First-principles data

compound  symmetry  system  method  mean outward shift of the defect site's first shell of neighbours [Å]  largest shift of a host atom [Å]
CdHgSSe  R3m, #160  neutral Cd on the Hg site (CdHg), 28 atoms per supercell  DFT-PBE  -0.022  0.024
LiNbO3-type lithium tantalate  -  neutral missing Ta atom (VTa), 40 atoms per supercell  DFT-PBE  0.272  0.851
LiGe2N3  Cmc21, #36  neutral missing Ge atom (VGe), 36 atoms per supercell  DFT-r2SCAN  0.133  0.216
W2MoS4Se2  Cm, #8  neutral missing S atom (VS) (site 1 of 4), 27 atoms per supercell  PBE+D3(BJ)  -0.034  0.083
calcium diantimonide  Cmcm, #63  neutral missing Ca atom (VCa), 30 atoms per supercell  DFT-PBEsol  -0.088  0.150
GaAl3As4  P2/m, #10  neutral Al on the As site (AlAs) (next to 5 Al and 1 Ga), 32 atoms per supercell  DFT-PBE  0.144  0.324
Cd2SnGeO6  R3  neutral Sn vacancy, 40-atom cell  DFT-r2SCAN  0.129  0.863
zinc tin nitride  P-6m2, #187  neutral missing N atom (VN) (next to 2 Sn and 3 Zn), 32 atoms per supercell  DFT-PBEsol  0.048  0.797
Nb4CN3  Fmm2, #42  neutral missing N atom (VN) (site 2 of 2), 24 atoms per supercell  DFT-PBEsol  0.029  0.029
WVSe4  P-6m2, #187  neutral vanadium on the W site, 24 atoms per supercell  PBE+D3(BJ)  -0.049  0.049
FeCo2PtNi4  P-4m2, #115  neutral missing Pt atom (VPt), 32 atoms per supercell  DFT-PBEsol  -0.058  0.065
WMoSeTe3  P3m1, #156  neutral missing Mo atom (VMo), 24 atoms per supercell  rev-vdW-DF2  -0.051  0.128
BaPbSO6  F-43m  neutral Ba vacancy, 36-atom cell  DFT-PBE  0.208  0.524
ZnCdAl4O8  F-43m, #216  neutral missing O atom (VO) (next to 3 Al and 1 Cd), 28 atoms per supercell  DFT-PBE  -0.109  0.622
CsCl-type TiRu  -  neutral missing Ru atom (VRu), 32 atoms per supercell  DFT-PBE  -0.061  0.061
Sc3InN4  I4/mmm, #139  neutral missing Sc atom (VSc) (site 1 of 2), 32 atoms per supercell  DFT-PBE  0.140  0.172